DFT results

Calculations on the ligand transfer F* + SiBr4 → Br* + SiFBr3, which hands Br to a top Hf atom (originally bonded to 6 F) on HfF4(100) slab (1.52 nm² supercell) with r²SCAN+rVV10 yield a Br-Hf separation at the saddle point (bond formed in the reaction) of 2.74 Å, a Si-F separation at the saddle point (bond formed in the reaction) of 1.86 Å, a r(Si-Br) at the TS, bond broken of 2.57 Å and a lower-bound estimate of the imaginary harmonic frequency at the transition state of 40 cm^-1.